## AgAu4Zn3 (P4/mmm)
r2SCAN meta-GGA results
calculated band gap: 0.00 eV

## BiAlGeO5 (Pbam)
r2SCAN meta-GGA results
B/G: 1.93
longitudinal speed of sound: 6.47 km s⁻¹
shear wave velocity: 3.58 km s⁻¹
Debye sound velocity v_D: 3.99 km s⁻¹
T_D: 530 K
minimum lattice contribution to the thermal conductivity: 1.5 W m⁻¹ K⁻¹

## PtSe (P4_2/m)
r2SCAN shifted to the HSE06 gap results
ordinary index n_o at 589 nm (E ⊥ c): 4.79
c-axis refractive index at 589 nm: 5.26

## BaSr2Cu2 (P4/mbm)
r2SCAN meta-GGA results
energy width ΔE of the hyperbolic window: 0.00 eV
absorptive part ε_2 of the interband dielectric function averaged from 800 to 2500 nm: 31